First-principles data

Task: estimate the optB88-vdW//r²SCAN+rVV10 result for the reaction Si2H6 → SiH2(SiH3)* + H* (opening one of the surface's Si-O bonds) on a-SiO2 in the dried state (surface concentration of free OH: 1.4/nm²) with Si sites that are strained and exposed (1.45 nm² surface unit cell) (remark: r2SCAN+rVV10 missed its lab check on barriers; one patch of a glass that a learned potential made; the slab has a lower form).
Answer: transition-state energy (relative to the separated reactants) -0.23 eV